compound	space group	method	result	experiment
Tl₂SeSO₄F₂	#6	HSE06	calculated density 4.929 g/cm^3; mean nearest-neighbour (NN) spacing 1.871 Å; a 4.691 Å; cell parameter along the b axis 6.222 Å; lattice constant c 7.459 Å; interaxial angle β in the conventional cell 105.8 degrees	-
Ba₄LiAg₃Cu₄As₈	#121	r2SCAN	calculated density 6.753 g/cm^3; mean nearest-neighbour (NN) spacing 2.736 Å; a 6.377 Å; lattice constant c 20.96 Å; average distance between Ag and its 4 nearest neighbours 2.746 Å; average distance between Li and its 4 nearest neighbours 2.712 Å	-
CaMg₂CdTe₂Se₂	#139	PBEsol	calculated density 5.097 g/cm^3; mean nearest-neighbour (NN) spacing 2.886 Å; a 5.844 Å; lattice constant c 11.72 Å; average distance between Se and its 6 nearest neighbours 2.925 Å; average distance between Te and its 6 nearest neighbours 2.926 Å	-
NaLiH2Se2	Pnn2	PBEsol	calculated density 2.436 g/cm^3; mean nearest-neighbour (NN) spacing 1.913 Å; a 5.934 Å; cell parameter along the b axis 7.115 Å; lattice constant c 6.132 Å; average distance between Li and its 4 nearest neighbours 2.779 Å	-
Ag₂AlGaS₄	#5	HSE06	calculated density 4.248 g/cm^3; mean nearest-neighbour (NN) spacing 2.341 Å; average distance between Ga and its 4 nearest neighbours 2.287 Å; average distance between Al and its 4 nearest neighbours 2.260 Å	-
LiCa₂Y₃S₆	#12	r2SCAN	calculated density 3.522 g/cm^3; mean nearest-neighbour (NN) spacing 2.763 Å; a 6.776 Å; cell parameter along the b axis 11.73 Å; lattice constant c 6.861 Å; interaxial angle β in the conventional cell 109.2 degrees	-
AgPtCu10	I4/mmm	r2SCAN	calculated density 10.56 g/cm^3; mean nearest-neighbour (NN) spacing 2.517 Å; a 3.820 Å; lattice constant c 20.22 Å; average distance between Ag and its 12 nearest neighbours 2.676 Å; average distance between Pt and its 12 nearest neighbours 2.676 Å	-
K₄Ag₃AuZr₂S₈	#5	PBEsol	calculated density 4.073 g/cm^3; mean nearest-neighbour (NN) spacing 2.658 Å; a 11.82 Å; cell parameter along the b axis 11.88 Å; lattice constant c 7.117 Å; interaxial angle β in the conventional cell 114.4 degrees	-
TaAg₃	#123	r2SCAN	calculated density 11.83 g/cm^3; mean nearest-neighbour (NN) spacing 2.774 Å; average distance between Ta and its 8 nearest neighbours 2.855 Å; average distance between Ag and its 8 nearest neighbours 2.855 Å	-
La₂Ga₂Te₂SeS	#6	r2SCAN	calculated density 6.044 g/cm^3; mean nearest-neighbour (NN) spacing 2.821 Å; a 6.133 Å; cell parameter along the b axis 4.370 Å; lattice constant c 8.031 Å; interaxial angle β in the conventional cell 90.51 degrees	-
pyrite-type palladium diarsenide	-	r2SCAN	calculated density 7.774 g/cm^3; mean nearest-neighbour (NN) spacing 2.454 Å; a 6.027 Å; average nearest-neighbor distance for arsenic atoms 2.423 Å	density = 7.9 g/cm³, a = 5.98 Å (pyrite)
Rb₂ZrBrCl₅	#107	HSE06	calculated density 3.004 g/cm^3; mean nearest-neighbour (NN) spacing 2.755 Å; a 7.385 Å; lattice constant c 10.53 Å; average nearest-neighbor distance for bromine atoms 2.645 Å; average nearest-neighbor distance for chlorine atoms 2.462 Å	-